DFT results

At the r2SCAN level, V_O–2H complex near the interface of a-Al₂O₃ on a-InGa₃Zn₂O₈ (within non-crystalline Al₂O₃, 5.2 Å from interface no. 1) (remark: one site in one model; a metastable level in HSE06; the same calculation in HSE06 missed its lab check) shows a (+1/0) charge transition level above the VBM of amorphous InGa₃Zn₂O₈ of 1.22 eV. At the HSE06 level, an O vacancy with added NH near the interface of amorphous HfO2 on amorphous InGa3Zn2O8 (0.2 Å into the amorphous HfO2 from interface 1) (remark: one site in one model; the glass itself may hold the carrier; the passivant doesn't stay bonded at the defect; includes a wider rearrangement of the stack; this method missed its lab check) shows a (+4/+3) charge transition level above the VBM of amorphous InGa₃Zn₂O₈ of 2.63 eV and a (+3/0) charge transition level above the VBM of amorphous InGa₃Zn₂O₈ of 2.64 eV.